Simulation summary

At the r2SCAN level, the fcc Cu(111) / 4 atomic planes of W2N (fcc metal with ordered N in half of its octahedral holes)(001) / fcc Cu(111) junction (listed from the bottom up, matched at 10:3:10 surface cells, strained by up to 1.4%, each crystal's close-packed rows turned from the last one's by 14° then 14°, the two leads twinned) (remark: an idealized interface) shows a W2N/upper Cu interfacial interlayer spacing of 2.32 Å, a shortest N–Cu interatomic distance at the upper Cu/W2N interface of 2.55 Å and a shortest W–Cu interatomic distance at the upper Cu/W2N interface of 2.61 Å.
At the r2SCAN level, the bcc Mo(110) / 4 atomic planes of W2N (fcc metal with ordered N in half of its octahedral holes)(001) / bcc Mo(110) junction (layers named in order from the bottom, domain matching 8:3:8 in surface cells, strain within 2.6%, close-packed rows offset in azimuth by 8° then 8° relative to the preceding layer) (remark: an idealized interface; a layer is distorted or partly rebuilt; a lower structure may exist) shows an interlayer spacing between the lower Mo and the W2N of 2.22 Å, a min. Mo-N interatomic distance, Mo/W2N (bottom interface) of 2.11 Å and a min. Mo-W interatomic distance, Mo/W2N (bottom interface) of 2.47 Å.
At the r2SCAN level, the bcc tungsten (110) junction with a 7-atomic-plane Ti-terminated rock-salt TiN(111) liner (bottom layer first, 10, 9 and 10 surface cells matched in that order, strain at most 1.3%, close-packed rows parallel) (remark: an idealized interface) shows an interlayer spacing between the lower W and the TiN of 2.35 Å, a min. W-N interatomic distance, W/TiN (bottom interface) of 3.58 Å and a min. W-Ti interatomic distance, W/TiN (bottom interface) of 2.72 Å.
At the r2SCAN level, the Si-terminated fluorite CoSi2(111) / 7 atomic planes of Ta-terminated rock-salt TaN(111) / Si-terminated fluorite CoSi2(111) junction (listed from the bottom up, matched at 9:13:9 surface cells, strained by up to 0.4%, each crystal's close-packed rows turned from the last one's by 14° then 14°, the two leads aligned) (remark: an idealized interface; a lower structure may exist) shows an out-of-plane separation Δz between the adjoining surfaces of TaN and the upper CoSi2 of 1.97 Å, a nearest-neighbor N-Si distance (shortest) across the upper TaN/CoSi2 interface of 3.23 Å, a nearest-neighbor N-Co distance (shortest) across the upper TaN/CoSi2 interface of 3.32 Å, a nearest-neighbor Ta-Si distance (shortest) across the upper TaN/CoSi2 interface of 2.43 Å and a nearest-neighbor Ta-Co distance (shortest) across the upper TaN/CoSi2 interface of 2.70 Å.